Within r²SCAN+rVV10, Ba3InN [C2/m] is found to have a magnetization M of 0.00 Bohr magnetons per atom.